Simulation summary

1. ZrB2 (space group P6/mmm), C trapped at a vacancy of B, C next to 3 B, including the vacancy's formation, C taken from CH4 with release of H2, removed B referred to the pure element: PBEsol on rescaled r2SCAN geometries (remark: not checked against measurements) solution energy E_sol excluding zero-point energy 2.95 eV, solution energy including r2SCAN zero-point energy 2.40 eV
2. diamond cubic Si (space group Fd-3m), interstitial Cl, charge 0, spin 1/2, about C2 symmetry, nucleus: Si with 1 Cl at 2.17 Å and 3 Si at 2.31 to 2.37 Å, with the most spin, mean of 2 alike: PBEsol on HSE06 geometries (remark: the cell is far too small for this state; sensitive to the k-mesh) net spin within the atom's Voronoi cell 0.051 electrons
3. Si2N2O (space group #36), (100) cleavage, sinoite, lattice a > b > c, cut with one atomic plane's atoms distributed over both faces, O outermost on each: r2SCAN (remark: this cut was chosen for its relaxed work, and a flat one may break fewer bonds) rigid decohesion energy at an opening of 1.4 Å 5.546 J/m^2, rigid decohesion energy at an opening of 1.9 Å 6.301 J/m^2, rigid decohesion energy at an opening of 2.6 Å 6.664 J/m^2, rigid decohesion energy at an opening of 3.6 Å 6.778 J/m^2, ideal work of separation (rigid, fully separated) 6.809 J/m^2
4. RuO4 adsorbed on the clean β-Si3N4(0001) surface, coverage 0.67 × 10¹⁴ cm⁻², molecular state: HSE06-D3//r2SCAN+rVV10 (remark: not checked against measurements; not fully relaxed; the surface is metastable, as it has a lower form) binding energy to the surface (negative if bound) -6.88 eV
5. α-Al2O3, complex of Hf on the Al site and La on the Al site (Hf_Al–La_Al), charge +2, spin 1/2, about C1 symmetry, nucleus: Al with 6 O at 1.77 to 2.23 Å, 2.23 Å from the atom with the most spin: r2SCAN on HSE06 geometries quadrupole coupling constant CQ(²⁷Al) -8.06 MHz, net spin within the atom's Voronoi cell -0.004 electrons
6. β-Ga2O3 (space group C2/m), Fe on Ga's site next to Zn on Ga's site, charge 0, spin 2, on the Ga site with 4 O at a mean 1.84 Å and the Ga site with 6 O at a mean 2.00 Å, about C1 symmetry, nucleus: Ga with 6 O at 1.92 to 2.06 Å, 3.07 Å from the atom with the most spin: HSE06 (remark: the isotropic part lacks core polarization) A_iso(⁶⁹Ga) 10.2 MHz, Ga-69 dipolar hyperfine constant A_dip (A∥ = A_iso + 2A_dip) 1.13 MHz
7. the first intermediate in the aqueous cleavage of the Si-N bond of SiCl(OH)2-NHSiH3 (a cluster model of nitride with leftover Cl) by two HF, 3 further explicit waters, etchant at 1 mol/L, its parts already together, associative path; at this point: adduct: B3LYP-D4/C-PCM internuclear distance of the scissile Si–N bond to the leaving group 1.710 Å, Si–F bond distance (new bond) 1.714 Å, entering group–reaction centre–leaving group bond angle 92 °
8. SiCl(CH3)3 + SiCl3 → Si(CH3)3 + SiCl4 (abstraction, gas phase): transition-state theory with Eckart tunneling on ωB97M-V//ωB97X-D3(BJ) log10 of the reaction efficiency k/k_coll at 100 °C in the high-pressure limit -18.1, log10 of the reaction efficiency k/k_coll at 200 °C in the high-pressure limit -15.4, log10 of the reaction efficiency k/k_coll at 300 °C in the high-pressure limit -13.7, log10 of the reaction efficiency k/k_coll at 400 °C in the high-pressure limit -12.4
9. WSe2, knocked-on selenium atom, 2H phase, CN = 3 (W), 150-atom supercell, T = 0 K, r2SCAN+rVV10 lattice parameters, v₀ ∥ [0.8 -1 0.2 -0.14], 60° from a bond axis, miss distance 1.5 Å to the Se atom 3.0 Å ahead: r2SCAN molecular dynamics (remark: may be off, as a trajectory didn't conserve energy well) maximum kinetic energy of any atom other than the PKA at a recoil energy of 15.7 eV 1.5 eV
10. GaAs, Os on the Ga site (Os_Ga), ground-state structure at each charge state q: r2SCAN one third of the trace of the isotropic elastic dipole tensor, Tr(P)/3, in the +1 charge state with the Fermi energy at the valence-band edge (positive if the defect expands the lattice) -0.5 eV
11. α-AlF3(01-12) with one extra AlF3 formula unit, added Al atom (originally bonded to 5 F) carrying 3 OH (the surface has 3 F fewer), lateral cell area of 1.92 nm²: r2SCAN+rVV10 (remark: a state is an ion pair, not a neutral adsorbed molecule) Bader atomic charge of Al 2.60 e, overall QTAIM (Bader) charge of the ligands -2.55 e, outward displacement of the Al atom 0.15 Å, number of bonds still linking the Al atom to the surface 0
12. protolytic cleavage of a ligand from RhF6 by (CH3)2NNH2 yielding Rh(CH3N(CH3)NH)F5 and HF in the gas phase: ωB97X-D3(BJ) (remark: a species has a lower, rearranged form) r(Rh–N) for the bond formed in the first product 2.01 Å, Rh-N Mayer BO (bond formed, product 1) 0.61, q_Rh (Hirshfeld, product 1) 0.71 e
13. AlClI3(a) → AlI3(a) + Cl(a) on the Al-terminated (100) face of NiAl: harmonic transition-state theory on rev-vdW-DF2 (remark: this method missed its lab check on barriers) log10 kb (s⁻¹ per site, unit coverages) at 300 °C 11.3
14. GaN, complex of B on the Ga site and Be on the Ga site (B_Ga–Be_Ga), charge 0, Cs symmetry, local vibrational mode: the 5th highest of 11, in a phonon gap: r2SCAN (remark: its lab check passed, but had no case like this) harmonic wavenumber ν̃ 483 cm⁻¹, harmonic LVM frequency for ¹⁰B instead of ¹¹B at the defect B site 485 cm⁻¹
15. SiH3CH3(ads) → CH3(ads) + SiH3(ads) on CoSi2(111) (Si termination, Cl precoverage 9.9 nm⁻²), simulation cell of 1.12 nm² in the surface plane: optB88-vdW//rev-vdW-DF2 (remark: the same calculation in rev-vdW-DF2 missed its lab check on clean surfaces' barriers; the surface itself rearranges; the layer has a lower arrangement that the search missed; may include a further rebuilding of the surface; no saddle, and the path may rise further) barrier along the proposed path, relative to the adsorbed reactant 3.47 eV
16. gas-phase silylation MoCp(CO)2(NO) + SiH4 → Mo(SiH3)(CO)2(NO) + CpH: ωB97X-D3(BJ) (remark: an atom bridges the metal and another atom in the product) r(Mo–Si) for the bond formed in the first product 2.42 Å, Mo-Si Mayer BO (bond formed, product 1) 0.96, q_Mo (Hirshfeld, product 1) 0.34 e
17. ZrHfO4 (space group #7), S on the O site (S_O), O site, 1 Hf + 2 Zr neighbours at a mean 2.11 Å, net moment 0 μB at charge 0 and 1 μB at charge -1, metastable form at charge 0: HSE06 + one-dimensional multiphonon theory (remark: from an extrapolated curve; near or past the s-wave limit, so it only shows fast capture; such values missed their lab check badly, and real capture can be far faster) direct nonradiative multiphonon electron capture cross section at T = 300 K, initial charge state 0 2.6e-14 cm², direct nonradiative multiphonon electron capture cross section at T = 150 K, initial charge state 0 3.6e-14 cm², direct nonradiative multiphonon electron capture cross section at T = 450 K, initial charge state 0 2.3e-14 cm², electron capture coefficient Cn at 300 K by direct multiphonon capture, initial charge state 0 2.3e-07 cm³/s, activation energy of the electron capture cross-section near 300 K, charge state 0 -0.01 eV
18. surface reaction SiCl4* → SiCl3* + Cl* on CoSi (100), Co/Si-terminated, carrying 1.9 Cp per nm² beforehand, simulation cell of 1.56 nm² in the surface plane: harmonic transition-state theory on RPBE//rev-vdW-DF2 (remark: any barrier to entering the layer is left out; DFT didn't follow the whole path; may be too fast, as any rise to the separated fragments isn't counted) log10 of the reactive sticking coefficient at 300 °C, neglecting site blocking by the layer -12.5
19. amorphous 1:3:6 indium-gallium-zinc oxide, In atom (bonded to 6 O at 2.05 to 2.60 Å), no defects, quench #5: LAK on r2SCAN geometries (remark: such values missed their lab check, which had only other elements; a learned potential made the glass) ¹¹⁵In NQCC (C_Q) -331 MHz
20. freestanding ZrO2 membrane with (101) faces and 8 cation layers, derived from the polar oIII polymorph (Pca2_1), c as the polar axis, uptake of 3 NH3 per surface in a 37 Å² cell: PBEsol on r2SCAN+rVV10 geometries (remark: not checked against measurements; it may have no barrier to the lower form; sensitive to the arrangement of H; only metastable) E_vac at the face with positive polarisation charge referenced to E_vac at the face with negative polarisation charge -1.06 eV
21. F_O in amorphous In-Ga oxide (In:Ga = 1:1), O site, original bond lengths 1.83 Å (Ga), 2.11 Å (In), 2.16 Å (In): HISS (remark: a learned potential made the glass; not checked against measurements; one site in one model) Fermi level, counted upwards from the conduction band minimum, at which the ion takes two electrons and parts into a neutral O vacancy and a distant ion (charge +1) 0.38 eV
22. interstitial N near the a-Al2O3/a-InGaZnO4 interface, 1.1 Å into the amorphous InGaZnO4 from interface 1, bonded to 1 Ga + 2 O at charge +3, bonded to 1 Al + 1 Ga + 1 O + 1 Zn at charge -1: TASK (remark: one site in one model; not converged with the cell's size; the same calculation in HSE06 missed its lab check) spacing of the (q/q−1) and (q+1/q) charge transition levels, U_eff = ε(q/q−1) − ε(q+1/q), at q = +2 0.47 eV
23. As-substituted ZnSe (F-43m, Se-site dopant fraction 6.25%, dopant concentration 1.4×10²¹ cm⁻³), neutral dopants in a periodic supercell, undoped r2SCAN lattice parameters, without SOC: TASK on r2SCAN geometries (remark: not checked against measurements) Bloch character of the unfolded band at the Fermi energy 58 %, As-derived fraction of the band at the Fermi level EF 20 %, contribution of the replaced host atom to the band at the Fermi surface before doping 4.8 %
24. NiSi2 (space group #225), interstitial W atom (W_i): optB86b-vdW on r2SCAN geometries (remark: not checked against measurements) dissolution energy of W, referenced to bulk W 0.85 eV